When the gas-phase reaction Ta(NMe2)4 → Ta(NMe2)3 + NMe2 is calculated with PBE0-D3(BJ) (remark: not checked against measurements), the reaction enthalpy for bond cleavage at 298 K is 344.6 kJ mol⁻¹ and the molar reaction entropy Δ_rS_m at 298 K and 1 bar is 180 J/(mol K).
We ran CCSD(T)//PBE0-D3(BJ) on the gas-phase reaction Zr(SiH3)Cl3 → Zr(SiH3)Cl2 + Cl (remark: not checked against measurements) and found that its reaction enthalpy for bond cleavage at 298 K is 495.3 kJ mol⁻¹.
When the gas-phase reaction HfF(OMe)3 → Hf(OMe)3 + F is calculated with ωB97M-V//PBE0-D3(BJ) (remark: not checked against measurements), the reaction enthalpy for bond cleavage at 298 K is 664.7 kJ mol⁻¹, the reaction Gibbs free energy at 298 K and 1 bar is 613 kJ mol⁻¹, the reaction Gibbs free energy at 500 K and 1 bar is 577 kJ mol⁻¹ and the reaction Gibbs free energy at 700 K and 1 bar is 540 kJ mol⁻¹.
When the gas-phase reaction TiF4(NCMe) → TiF4 + MeCN (NCMe: acetonitrile) is calculated with ωB97M(2)//PBE0-D3(BJ) (remark: not checked against measurements), the reaction enthalpy for bond cleavage at 298 K is 48.9 kJ mol⁻¹.
When the gas-phase reaction TaCl2(OiPr)3 → TaCl(OiPr)3 + Cl is calculated with r²SCAN-D4//PBE0-D3(BJ), the reaction enthalpy for bond cleavage at 298 K is 443.0 kJ mol⁻¹.
When the gas-phase reaction CdI → Cd + I is calculated with r²SCAN-D4//PBE0-D3(BJ), the reaction enthalpy for bond cleavage at 298 K is 115.4 kJ mol⁻¹.
When the gas-phase reaction Ni(CO)3(CNMe) → Ni(CO)3 + CNMe (CNMe: methyl isocyanide) is calculated with PBE0-D3(BJ) (remark: this method missed its lab check), the reaction enthalpy for bond cleavage at 298 K is 123.1 kJ mol⁻¹ and the molar reaction entropy Δ_rS_m at 298 K and 1 bar is 135 J/(mol K).
When the gas-phase reaction Sn(NMe2) → Sn + NMe2 is calculated with ωB97M-V//PBE0-D3(BJ) (remark: not checked against measurements; spin-orbit coupling is treated only roughly), the reaction enthalpy for bond cleavage at 298 K is 227.5 kJ mol⁻¹, the reaction Gibbs free energy at 298 K and 1 bar is 191 kJ mol⁻¹, the reaction Gibbs free energy at 500 K and 1 bar is 166 kJ mol⁻¹ and the reaction Gibbs free energy at 700 K and 1 bar is 142 kJ mol⁻¹.
When the gas-phase reaction HfCl2(NMe2)2 → HfCl(NMe2)2 + Cl is calculated with PBE0-D3(BJ) (remark: not checked against measurements), the reaction enthalpy for bond cleavage at 298 K is 521.5 kJ mol⁻¹ and the molar reaction entropy Δ_rS_m at 298 K and 1 bar is 132 J/(mol K).
When the gas-phase reaction Ru(CO)4(NH3) → Ru(CO)4 + NH3 is calculated with PBE0-D3(BJ) (remark: this method missed its lab check), the reaction enthalpy for bond cleavage at 298 K is 93.0 kJ mol⁻¹ and the molar reaction entropy Δ_rS_m at 298 K and 1 bar is 150 J/(mol K).
When the gas-phase reaction ZrCl3(OSiH3) → ZrCl2(OSiH3) + Cl is calculated with ωB97M-V//PBE0-D3(BJ) (remark: not checked against measurements), the reaction enthalpy for bond cleavage at 298 K is 483.6 kJ mol⁻¹, the reaction Gibbs free energy at 298 K and 1 bar is 436 kJ mol⁻¹, the reaction Gibbs free energy at 500 K and 1 bar is 404 kJ mol⁻¹ and the reaction Gibbs free energy at 700 K and 1 bar is 372 kJ mol⁻¹.
When the gas-phase reaction AlMe2(NHtBu) → AlMe2 + NHtBu is calculated with CCSD(T)//PBE0-D3(BJ) (remark: not checked against measurements), the reaction enthalpy for bond cleavage at 298 K is 430.2 kJ mol⁻¹.
When the gas-phase reaction SiMe2Cl2 → SiMe2Cl + Cl is calculated with ωB97M(2)//PBE0-D3(BJ), the reaction enthalpy for bond cleavage at 298 K is 483.8 kJ mol⁻¹.
When the gas-phase reaction YCl3(AsH3) → YCl3 + AsH3 is calculated with PBE0-D3(BJ) (remark: not checked against measurements), the reaction enthalpy for bond cleavage at 298 K is 72.1 kJ mol⁻¹ and the molar reaction entropy Δ_rS_m at 298 K and 1 bar is 130 J/(mol K).
When the gas-phase reaction Mo(C4H6)(CO)4 → Mo(CO)4 + butadiene (C4H6: butadiene) is calculated with PBE0-D3(BJ) (remark: not checked against measurements), the reaction enthalpy for bond cleavage at 298 K is 205.4 kJ mol⁻¹ and the molar reaction entropy Δ_rS_m at 298 K and 1 bar is 189 J/(mol K).
When the gas-phase reaction AlMe2(Me-amd) → AlMe2 + Me-amd (Me-amd: N,N'-dimethylacetamidinato) is calculated with CCSD(T)//PBE0-D3(BJ) (remark: not checked against measurements; the program warned about an electronic state), the reaction enthalpy for bond cleavage at 298 K is 519.4 kJ mol⁻¹.
We ran PBE0-D3(BJ) on the gas-phase reaction WO2Cl2 → WO2Cl + Cl and found that its reaction enthalpy for bond cleavage at 298 K is 445.9 kJ mol⁻¹ and its molar reaction entropy Δ_rS_m at 298 K and 1 bar is 149 J/(mol K).
When the gas-phase reaction Si(NMe2)3(SMe) → Si(NMe2)3 + SMe is calculated with r²SCAN-D4//PBE0-D3(BJ) (remark: not checked against measurements), the reaction enthalpy for bond cleavage at 298 K is 352.9 kJ mol⁻¹.
We ran CCSD(T)//PBE0-D3(BJ) on the gas-phase reaction ScCl2(OtBu) → ScCl2 + OtBu (remark: not checked against measurements) and found that its reaction enthalpy for bond cleavage at 298 K is 517.9 kJ mol⁻¹.
We ran r²SCAN-D4//PBE0-D3(BJ) on the gas-phase reaction MoCp(CO)2(NO) → Mo(CO)2(NO) + Cp (remark: not checked against measurements) and found that its reaction enthalpy for bond cleavage at 298 K is 471.7 kJ mol⁻¹.
We ran PBE0-D3(BJ) on the gas-phase reaction NiF → Ni + F (remark: a ground state's spin is unsure) and found that its reaction enthalpy for bond cleavage at 298 K is 406.4 kJ mol⁻¹ and its molar reaction entropy Δ_rS_m at 298 K and 1 bar is 102 J/(mol K).
When the gas-phase reaction V(NiPr2)4 → V(NiPr2)3 + NiPr2 is calculated with ωB97M(2)//PBE0-D3(BJ) (remark: not checked against measurements), the reaction enthalpy for bond cleavage at 298 K is 236.8 kJ mol⁻¹.
When the gas-phase reaction Ga(dmap)3 → Ga(dmap)2 + dmap (dmap: 1-dimethylamino-2-propoxo) is calculated with ωB97M-V//PBE0-D3(BJ) (remark: not checked against measurements), the reaction enthalpy for bond cleavage at 298 K is 404.5 kJ mol⁻¹, the reaction Gibbs free energy at 298 K and 1 bar is 337 kJ mol⁻¹, the reaction Gibbs free energy at 500 K and 1 bar is 289 kJ mol⁻¹ and the reaction Gibbs free energy at 700 K and 1 bar is 241 kJ mol⁻¹.
When the gas-phase reaction Fe(dmap)2 → Fe(dmap) + dmap (dmap: 1-dimethylamino-2-propoxo) is calculated with r²SCAN-D4//PBE0-D3(BJ) (remark: not checked against measurements; the functionals disagree widely; a ground state's spin is unsure), the reaction enthalpy for bond cleavage at 298 K is 426.4 kJ mol⁻¹.